Simulation summary

At the LAK on r²SCAN geometries level, a Ga atom (bonded to 4 O; 2.39 Å from the defect) at interstitial H (charge -1; as a hydroxyl; nearest metals Ga at 2.4 Å, Ga at 2.6 Å, Zn at 2.6 Å, Ga at 2.7 Å and Zn at 2.9 Å) in amorphous Ga-Zn-O with Ga:Zn = 5:1 (remark: such values missed their lab check; a learned potential made the glass; metals trap two of the electrons; includes a lasting rearrangement of the glass) shows a ⁷¹Ga NMR quadrupolar coupling parameter C_Q of 14.4 MHz.
At the r²SCAN ΔSCF level, an O atom (of a hydroxyl; neighbours Zn at 1.98 Å (which has 4 O), In at 2.17 Å (6 O), Zn at 2.19 Å (5 O); H at 1.013 Å; 1.01 Å from the defect) at interstitial H (charge +1; as a hydroxyl; nearest metals Zn at 2.4 Å, Zn at 2.5 Å, In at 2.5 Å, Ga at 2.7 Å and In at 2.7 Å) in non-crystalline In–Ga–Zn oxide with [In]:[Ga]:[Zn] = 2:1:3 (remark: a learned potential made the glass; includes a lasting rearrangement of the glass; without the cell's charged background, about 0.2 eV higher per unit of positive charge) shows a ΔE_B(O 1s) with respect to the pristine-film O average of 0.75 eV.
At the RPBE//rev-vdW-DF2 level, O adatom on the Rh(211) surface with an initial O areal density of 5.6 nm⁻² (slab area 1.78 × 10⁻¹⁴ cm² per cell) (remark: the same calculation in rev-vdW-DF2 missed its lab check on clean surfaces; the layer rearranges into a higher form than its reference, and a lower one may exist) shows a formation energy referenced to gas-phase H2O and H2 of 1.25 eV.
According to r²SCAN ΔSCF on r²SCAN+rVV10 geometries, an N atom (in C2H6N; bonded to 2 C, and to Sn of the surface) of reacted HfCp(NMe2)3 (split into C9H17HfN2 (on O) and C2H6N (on Sn)) on bare rutile-phase SnO2 (110) substrate (areal coverage of 0.78 per square nanometer) (remark: its lab check passed, but had no case like this; other products may be lower) has a N 1s core ionization energy (relative to the vacuum level of the surface with no adsorbate, calibrated using one experimental peak) of 403.60 eV.
According to DFT-PBEsol, the band of the rock of CH3 bonded to N (the highest in wavenumber of 3 such; 3 modes per cell) at the reacting site after the step O-SiMe3* + Sn(NMe2)4 → O-Sn(NMe2)3* + SiMe3(NMe2) (earlier: SiMe3(NMe2) binds at O-H and loses NMe2 as HNMe2) on OH-terminated α-cristobalite SiO2(101) with 4.9 single Si-OH groups per nm² (computational cell 1.6 nm² in area) (remark: not checked against measurements; the product may have lower forms) has a per-cell infrared absorption intensity for light polarized normal to the surface of 20 km/mol.
At the DFT-r2SCAN level, C on O's site next to Si on Hf's site in HfO2 (Pca21) (charge +4, at a 4-fold site of O, C1 symmetry, local vibrational mode: the 2nd highest of 5, mainly a stretch of O-C) shows a mode kinetic energy fraction on the defect C of 0.66 and a fractional contribution to the kinetic energy of the mode from one oxygen atom located 1.28 Å from the defect carbon of 0.31.
At the HISS level, a native O interstitial (O(i)) in HfZrO4 (Pc, monoclinic) (total magnetization (μB): 1 for q = +1, 0 for q = 0) (remark: one charge is never the lowest (negative U); the host also self-traps holes; such barriers missed their lab check, and real ones can be far lower) shows a classical activation energy for hole capture at charge 0, from the CC diagram of 0.00 eV and a Marcus activation energy for hole capture by the defect in charge state 0 of 0.00 eV.
At the LAK with a full core hole on r²SCAN geometries level, an O atom (neighbours Ga at 1.86 Å (which has 4 O), Ga at 1.90 Å (4 O), Zn at 2.10 Å (4 O)) in non-crystalline InGaZnO4 formed by cooling at 270 kelvin per picosecond (non-defective cell, melt-quench realization 8, spectrum broadened by 1 eV, photon energies calibrated using the experimental ZnO peak) (remark: such values missed their lab check; a learned potential made the glass) shows a leading-edge position of the O K-edge XAS at σ_abs = 0.25 Mb of 532.46 eV, an O K-edge XAS centroid (528–548 eV) of 538.41 eV, a photon energy of the 1st of 2 absorption maxima at the oxygen K edge of 534.7 eV and a hν at the 2nd of 2 O K-edge absorption maxima of 537.8 eV.